Computed values

Formula; Space group; Functional; Result
CdPtPuO6; P-31c; r²SCAN; net spin moment 0.00 Bohr magnetons per atom
Mg5Cu4Ag; P4/mmm; r²SCAN; "shortest Mg–Cu distance 2.70 angstrom; shortest Mg–Ag distance 2.86 angstrom"